First-principles data

NaKHCl (I-4m2) by MACE-MPA-0 (machine-learned potential) -> formation energy -1.05 eV/atom